{"compound": "a 5-atom Al cluster on β-Si3N4(10-10) with 4.5 NH2 and 4.5 NH per nm²", "system": "unreacted with the surface", "method": "rev-vdW-DF2", "remark": "the same calculation in r2SCAN+rVV10 missed its lab check; the flat form isn't level", "energy of the heaped or upright form less the flat-lying form [eV]": -0.44}